Calculated properties

According to r2SCAN with spin–orbit coupling, electron carriers in La$_{2}$Ti$_{2}$O$_{5}$S$_{2}$ in #139 (remark: The undoped crystal's own electrons and holes change the coefficient by 10 μV/K or more up to 10¹⁸ per cm³ at 900 K, and the second set's often at heavier doping and lower temperature too. Those values hang on the gap, and on giving electrons and holes the same relaxation time. r2SCAN usually makes a gap too narrow. HSE06 gives these bands a gap of 1.98 eV) has a thermopower S with 1e+18 carriers/cm³ at 900 K of -648 μV K⁻¹, a thermopower S with 1e+19 carriers/cm³ at 900 K of -475 μV K⁻¹, a thermopower S with 1e+20 carriers/cm³ at 900 K of -278 μV K⁻¹ and a thermopower S with 1e+21 carriers/cm³ at 900 K of -95 μV K⁻¹.

At the HSE06 with spin–orbit coupling level, electron carriers in RbLaNb$_{2}$O$_{7}$ in #74 shows a thermopower S with 1e+18 carriers/cm³ at 900 K of -640 μV K⁻¹, a thermopower S with 1e+19 carriers/cm³ at 900 K of -442 μV K⁻¹, a thermopower S with 1e+20 carriers/cm³ at 900 K of -244 μV K⁻¹ and a thermopower S with 1e+21 carriers/cm³ at 900 K of -64 μV K⁻¹.

At the HSE06 with spin–orbit coupling level, hole-type charge carriers in LaScTeO$_{6}$ in #163 shows a thermopower S with 1e+18 carriers/cm³ at 900 K of 848 μV K⁻¹, a thermopower S with 1e+19 carriers/cm³ at 900 K of 649 μV K⁻¹, a thermopower S with 1e+20 carriers/cm³ at 900 K of 451 μV K⁻¹ and a thermopower S with 1e+21 carriers/cm³ at 900 K of 256 μV K⁻¹.

At the HSE06 with spin–orbit coupling level, electrons in NbSeBr3 in P2/c shows a thermopower S with 1e+18 carriers/cm³ at 900 K of -722 μV K⁻¹, a thermopower S with 1e+19 carriers/cm³ at 900 K of -524 μV K⁻¹, a thermopower S with 1e+20 carriers/cm³ at 900 K of -327 μV K⁻¹ and a thermopower S with 1e+21 carriers/cm³ at 900 K of -134 μV K⁻¹.

At the r2SCAN with spin–orbit coupling level, electron carriers in SrLaAuO$_{3}$ in #63 shows a thermopower S with 1e+18 carriers/cm³ at 900 K of -690 μV K⁻¹, a thermopower S with 1e+19 carriers/cm³ at 900 K of -492 μV K⁻¹, a thermopower S with 1e+20 carriers/cm³ at 900 K of -293 μV K⁻¹ and a thermopower S with 1e+21 carriers/cm³ at 900 K of -99 μV K⁻¹.

According to r2SCAN with spin–orbit coupling, holes in NaSmTe2 in R-3m (remark: The undoped crystal's own electrons and holes change the coefficient by 10 μV/K or more up to 10¹⁸ per cm³ at 900 K, and the second set's often at heavier doping and lower temperature too. Those values hang on the gap, and on giving electrons and holes the same relaxation time. r2SCAN usually makes a gap too narrow. In the DFT code and without spin-orbit coupling, HSE06 gives these bands a gap of 1.72 eV) has a thermopower S with 1e+18 carriers/cm³ at 900 K of 597 μV K⁻¹, a thermopower S with 1e+19 carriers/cm³ at 900 K of 423 μV K⁻¹, a thermopower S with 1e+20 carriers/cm³ at 900 K of 237 μV K⁻¹ and a thermopower S with 1e+21 carriers/cm³ at 900 K of 80 μV K⁻¹.

At the r2SCAN with spin–orbit coupling level, hole-type charge carriers in SrAl$_{2}$O(BO$_{3}$)$_{2}$ in #167 (remark: The holes are so heavy that they may hop rather than move in bands, which the calculation assumes) shows a thermopower S with 1e+18 carriers/cm³ at 900 K of 860 μV K⁻¹, a thermopower S with 1e+19 carriers/cm³ at 900 K of 662 μV K⁻¹, a thermopower S with 1e+20 carriers/cm³ at 900 K of 463 μV K⁻¹ and a thermopower S with 1e+21 carriers/cm³ at 900 K of 263 μV K⁻¹.

At the HSE06 with spin–orbit coupling level, electron carriers in Rb$_{6}$OBr$_{4}$ in #167 shows a thermopower S with 1e+18 carriers/cm³ at 900 K of -514 μV K⁻¹, a thermopower S with 1e+19 carriers/cm³ at 900 K of -318 μV K⁻¹ and a thermopower S with 1e+20 carriers/cm³ at 900 K of -140 μV K⁻¹.